Simulation summary

According to r2SCAN meta-GGA, the (100) surface of CaCu2GeS4 (I-42m) (8.7 Å film) has a surface formation energy of 0.73 J/m^2.
According to r2SCAN meta-GGA, the (110) facet of antifluorite Rb₂O (Fm-3m) (14.2 Å thick film) has a surface formation energy of 0.30 J/m^2.
According to HSE06 hybrid DFT, the (11-20) facet of NiAs-type MgSe (11.5 Å thick film) has a surface formation energy of 0.59 J/m^2.
At the DFT (PBEsol) level, the (111) facet of Hf₂Co₆B (Fm-3m) (12.9 Å thick film) shows a surface formation energy of 2.83 J/m^2.
At the HSEsol level, the (0001) facet of Nb₂Mo₃ (R-3m) (9.2 Å thick film) (remark: doubtful: it includes the strain energy of another functional's geometry) shows a surface formation energy of 3.81 J/m^2.
According to TM, the (110) surface of PdCu2Al (F-43m) (8.3 Å film) (remark: doubtful: it includes the strain energy of another functional's geometry) has a surface formation energy of 1.85 J/m^2.
According to HSE06 hybrid DFT, the (100) surface of YZnRhGe2 (I-4m2) (8.0 Å film) (remark: doubtful: it includes the strain energy of another functional's geometry) has a surface formation energy of 1.39 J/m^2.
At the r2SCAN+rVV10 level, the (110) surface of WAs (I41md) (5.9 Å film) (remark: doubtful: it includes the strain energy of another functional's geometry) shows a surface formation energy of 1.61 J/m^2.
At the MACE-MPA-0 (machine-learned potential) level, the (100) surface of U2Fe2Sn (P4/mbm) (3.6 Å film) shows a surface formation energy of 1.52 J/m^2.
At the vdW-DF2 level, the (11-20) facet of SrAl₂As₂ (P6₃/mmc) (6.0 Å thick film) (remark: doubtful: it includes the strain energy of another functional's geometry) shows a surface formation energy of 0.81 J/m^2.
According to HSE06 hybrid DFT, the (101) facet of Ca₄AlSn₃ (I4/mcm) (13.3 Å thick film) (remark: doubtful: it includes the strain energy of another functional's geometry) has a surface formation energy of 0.81 J/m^2.
At the DFT (PBEsol) level, the (100) surface of TiVO4 (Pmma) (3.8 Å film) (remark: doubtful) shows a surface formation energy of 0.47 J/m^2.